Calculations on Hf₂TaIr₅ in Pbam, orthorhombic with BEEF-vdW (remark: doubtful: it includes the strain energy of another functional's geometry) yield a formation enthalpy of -0.8 eV atom⁻¹. With DFT-r2SCAN, we obtain for calcium orthostannate in Pbam, orthorhombic a formation enthalpy of -2.8 eV atom⁻¹. With r²SCAN+rVV10, we obtain for Sc₄Ni₄GaSi₃ in P2/m, monoclinic (remark: doubtful: it includes the strain energy of another functional's geometry) a formation enthalpy of -0.8 eV atom⁻¹. Calculations on Ca₃Au₉Sn₂ in C2/m, monoclinic with OFR2 (remark: doubtful: it includes the strain energy of another functional's geometry) yield a formation enthalpy of -0.5 eV atom⁻¹. Calculations on SrNiIn in Pnma, orthorhombic with DFT-HSE06 (remark: doubtful: it includes the strain energy of another functional's geometry) yield a formation enthalpy of -0.3 eV atom⁻¹. Calculations on Ti₄FeNi in Cmmm, orthorhombic with DFT-PBEsol yield a formation enthalpy of -0.3 eV atom⁻¹. Calculations on AgAuB₂O₄ in C2, monoclinic with BLYP+D3(BJ) (remark: doubtful: it relaxed to a cell whose proportions differ from the given one's by over 8%) yield a formation enthalpy of -1.5 eV atom⁻¹. Calculations on TaV₅CrGa in Pmm2, orthorhombic with DFT-r2SCAN yield a formation enthalpy of -0.1 eV atom⁻¹. With DFT-PBEsol, we obtain for Au₂ZnSiSe₄ in Pmn2₁, orthorhombic a formation enthalpy of -0.2 eV atom⁻¹. With DFT-r2SCAN, we obtain for Mg₄ZrZn₅ in P4/mmm, tetragonal a formation enthalpy of -0.1 eV atom⁻¹. With MS2, we obtain for MoVPtWSe8 in P2 (remark: doubtful: it includes the strain energy of another functional's geometry) a formation enthalpy of -0.4 eV atom⁻¹. With DFT-r2SCAN, we obtain for BaBiCuS₃ in Cmcm, orthorhombic a formation enthalpy of -1.1 eV atom⁻¹. Calculations on HfZr₂Ru₃Ge₂Si in Amm2, orthorhombic with DFT-PBEsol yield a formation enthalpy of -0.9 eV atom⁻¹. With DFT-HSE06, we obtain for CaBi2O4 in C2/m a formation enthalpy of -1.7 eV atom⁻¹. Calculations on InGa₂AlAs₄ in I-4, tetragonal with DFT-PBEsol yield a formation enthalpy of -0.3 eV atom⁻¹. Calculations on TaNb₂Ru₃GeSi₂ in Amm2, orthorhombic with AM05 (remark: doubtful: it includes the strain energy of another functional's geometry) yield a formation enthalpy of -0.6 eV atom⁻¹.